Calculated properties

According to PBE0, Al4As3Sb in R3m has a calculated smallest direct gap of 2.156 eV.
According to HSE06, triclinic CaGe2O5 (+2% isotropic strain within the (010) plane) has a calculated smallest direct gap of 4.304 eV, a strain energy E_s of 7.563 meV/atom and a ⟨σ_∥⟩ (tension positive) of 5.497 GPa.
At the HSE06@PBE level, AlGa3P2As2 in Cm shows a calculated smallest direct gap of 2.073 eV.
At the HISS level, C6H6S6 in P21/c (P = 4.5 GPa) shows a calculated smallest direct gap of 3.771 eV.
According to PBEsol0, C8H7ClO2Ru in P-1 (P = 2 GPa) has a calculated smallest direct gap of 4.729 eV.
According to HSE06, Al5As4Sb in Imm2 (+1.2% isotropic strain within the (001) plane) has a calculated smallest direct gap of 1.573 eV, a strain energy E_s of 2.353 meV/atom and a ⟨σ_∥⟩ (tension positive) of 1.300 GPa.
At the DD-RSH-CAM+SOC level, HfPt2S3Se3 in P3m1 shows a calculated smallest direct gap of 1.416 eV.
According to GW (G0W0@HSE06), Cd3ZnSe4 in P-43m has a calculated smallest direct gap of 1.970 eV.
According to M05-2X, La3CuHfS7 in P63 has a calculated smallest direct gap of 5.219 eV.
At the LDA level, BaBi2Sc2S7 in R32 shows a calculated smallest direct gap of 2.313 eV.
At the r2SCAN level, C4H7BrINS2 in Cc shows a calculated smallest direct gap of 2.701 eV.
At the evGW@r2SCAN level, C13H11Br2N2Sb in Cm (+1.6% isotropic strain within the (001) plane) shows a calculated smallest direct gap of 4.969 eV.